First-principles data

Formula; Symmetry; Case; Theory; Remark; Result; expt.
hexagonal CsMgCl3; P63/mmc; (11-20) surface, 7.5 Å film; DFT-PBEsol; doubtful: it includes the strain energy of another functional's geometry; surface energy 0.17 J/m2; -
Hf2VCN2; Imm2; -; PET-OMat-S (machine-learned potential); not the ground state; lowest optical phonon at the zone centre (negative if imaginary) 132.9 cm⁻¹; -
cuprite (cuprous oxide); -; neutral point defect O_i, 24-atom host supercell, O-rich regime; PBEsol+D3(BJ); doubtful: it includes the strain energy of another functional's geometry; formation energy -0.34 eV; -
ordered BiSbSe1.5Te1.5; Pm, #6; 2D sheet, number of layers: 2; PBE+D3(BJ); doubtful; ionization energy 4.70 eV; -
Na3BSe2S; Cc, #9; -; r²SCAN+D3(BJ); -; volume 21.7 Å³/atom; -
graphite (carbon); P63/mmc, #194; 2D sheet, number of layers: 4; rev-vdW-DF2; doubtful; cleavage energy 0.39 J/m2; -
sinoite (disilicon dinitride oxide); -; point defect Ge_Si, 1 out of 12; MS2; doubtful: it includes the strain energy of another functional's geometry; substitution energy 2.62 eV; -
nickel oxide (NiO); R-3m, #166; point defect Fe_Ni, -3% biaxial strain in the (0001) plane, 1/14 doping; DFT-PBE; doubtful: the moment doesn't fit the electron count, so bands are partly filled on this k-mesh; "net spin moment of the cell 2.298 μB; largest spin moment on one atom 3.461 μB"; -
IrAsI; P3m1, #156; -; DFT-PBE; -; "density of states within about 0.2 eV of the Fermi level 0.451 states/eV per atom; mean Fermi velocity 5.610 10⁵ m/s"; -
ordered W0.5Mo0.5S2; Pmmn, #59; 2D sheet, number of layers: 2; r²SCAN+D3(BJ); -; hole mass (harmonic mean over directions) 0.989 m_e; -
hcp Pd; P63/mmc; neutral C interstitial, 36-atom cell; TPSS; doubtful; density of states within about 0.4 eV of the Fermi level 1.456 states/eV per atom; -
nickel germanate (Ni2GeO4); I41/amd, #141; -; PBEsol+U; -; largest spin moment on one atom 1.784 μB; Ni2GeO4 (spinel, Fd-3m): ordered moment = 2.2 μB (for Ni, neutron diffraction)
delafossite CuInO2; R-3m; (10-10) surface, 4.8 Å film; DFT-PBE; -; work function 5.51 eV; -
titanium tin oxide TiSnO4; I-4m2, #119; (100) surface, 3.8 Å thick; DFT-PBEsol; -; "mean distance to the nearest neighbour 1.901 Å; distance between the film's outermost nuclei 3.048 Å; shortest distance between two atoms 1.776 Å"; -
indium gallium oxide InGaO3; R3c, #161; point defect Cd_In, 1 out of 8; DFT-PBEsol; -; "net spin moment of the cell 1 μB; largest spin moment on one atom 0.097 μB"; -
ordered MgS0.25Se0.25Te0.5; Pmm2, #25; -; PET-MAD-S 1.6+D3(BJ) (machine-learned potential); -; bulk modulus 45 GPa; -